DFT results

At the r2SCAN+rVV10 level, amorphous Ge43Sb26Se31 (at.%) (remark: a learned potential made the glass) shows a dens. of 5.284 g/cm3, a modulus of elasticity of 37.7 GPa, an average coordination number of 3.20, an average bond length d_avg of 2.583 Å and a ΔE_form of -0.000844 eV atom⁻¹.
According to r2SCAN+rVV10, amorphous (ZnO)0.836(In2O3)0.058(WO3)0.106 (remark: a learned potential made the glass) has a dens. of 6.159 g/cm3, a modulus of elasticity of 92.1 GPa, an average coordination number of the cations of 4.46, an average bond length d_avg of 1.992 Å and a ΔE_form of -1.71 eV atom⁻¹.